| formula | symmetry | case | method | remark | result |
|---|---|---|---|---|---|
| InAl3P4 | P-43m | Sb_{In} center, alloy with ordered site occupancies | HSE06 | - | zero phonon line (hole capture at charge +1) 1.26 eV; relaxation energy (hole capture at charge +1) 0.25 eV; mean phonon energy (hole capture at charge +1) 42 meV; lower bound on the Huang Rhys factor (hole capture at charge +1) 6.1; classical barrier to nonradiative capture (hole capture at charge +1) 0.99 eV; emission peak if radiative (hole capture at charge +1) 1.00 eV |
| gaseous MoPhCl5 | - | name: pentachloro(phenyl)molybdenum | G0W0@ωB97X-D3(BJ)//ωB97X-D3(BJ) | not checked against measurements | binding energy of occupied level 13 (counted from the highest, with levels of like energy grouped) 14.1 eV; binding energy of occupied level 14 (counted from the highest, with levels of like energy grouped) 14.3 eV; binding energy of occupied level 15 (counted from the highest, with levels of like energy grouped) 14.5 eV; binding energy of occupied level 16 (counted from the highest, with levels of like energy grouped) 14.9 eV; binding energy of occupied level 17 (counted from the highest, with levels of like energy grouped) 15.8 eV; binding energy of occupied level 18 (counted from the highest, with levels of like energy grouped) 17.6 eV |
| reaction NiCp(NO)* → Ni(cyclo[CCHCHCHCH])(NO)* + H* on Si-terminated NiSi2(111) precovered with 15.6 Ni per nm² | - | 1.15 nm² surface supercell | RPBE//rev-vdW-DF2 | - | activation barrier from the adsorbed reactant 0.77 eV; energy of the transition state relative to the gas-phase reactant -0.09 eV |
| pristine tantalum (110) substrate | - | surface Ta atom (bonded to 10 Ta, and to 2 C and W of the adsorbate; level with the adsorbate-free surface's top heavy atom) beside reacted W(CO)6 (split into C5O5W (on Ta) and CO (on Ta)), coverage = 0.81/nm2 | r2SCAN ΔSCF on r2SCAN+rVV10 geometries | its lab check passed, but had no case like this; other products may be lower | core-level Ta 4f7/2 binding energy (from the Fermi level, calibrated to one measured line) 22.08 eV; core-level Ta 4f7/2 binding-energy shift (relative to the substrate's own line) 0.51 eV; initial-state part of the Ta 4f7/2 shift (relative to the substrate's own line) 0.33 eV; final-state (screening) part of the Ta 4f7/2 shift (relative to the substrate's own line) 0.18 eV |